LDA predicts that BaBiCl5ILi [P1] (remark: doubtful: it includes the strain energy of another functional's geometry) has a LiBaBiCl6–LiBaBiI6 mixing energy (P312 endmembers as reference) of -11.91 meV/atom.
HSE06 predicts that BaBiClI5Li [P1] (remark: doubtful: it includes the strain energy of another functional's geometry) has a LiBaBiCl6–LiBaBiI6 mixing energy (P312 endmembers as reference) of 4.602 meV/atom.